Computed values

Task: estimate the GFN1-xTB (tight binding) result for GeSiC2 [R3m, #160] (+1.6% biaxial strain in the (0001) plane).
Answer: electron band mass 0.35 mₑ

Q: What does PBE give for HfSiO4 [I41/amd, #141]?
A: The hole effective mass (harmonic mean over directions) is 2.332 mₑ.

Q: What does LDA give for cubic BAs [F-43m, #216]?
A: The hole effective mass (harmonic mean over directions) is 0.239 mₑ.

Q: What does CHGNet 0.3.0 (machine-learned potential) give for GaAlN2 [P4/nmm, #129] (remark: doubtful: it relaxed to a cell whose proportions differ from the given one's by over 8%)?
A: The average volume per atom is 9.5 A^3/atom.